- amorphous InGaZnO4 cooled from the melt at 270 K/ps, In atom (bonded to 5 O; to 6 O without the defect; 3.82 Å from the defect) at interstitial H (charge -1; as a hydroxyl; nearest metals Ga at 2.5 Å, In at 2.7 Å, Zn at 3.0 Å, In at 3.4 Å and In at 3.5 Å): HSE06 on r2SCAN geometries (remark: such values missed their lab check, which had only other elements; a learned potential made the glass; it may ionize in a larger cell; metals trap two of the electrons, and in HSE06 such forms are almost never as stable as charge +1) quadrupole coupling C_Q of ¹¹⁵In 211 MHz